With DFT (PBEsol), we obtain for LuYAl2O6 in R32 a calculated Eg of 5.24 eV.